First-principles data

DFT (r2SCAN) predicts that AlNi5 (#65) has a lowest q = 0 optical phonon frequency ν_opt (minus sign if imaginary) of 190.0 1/cm.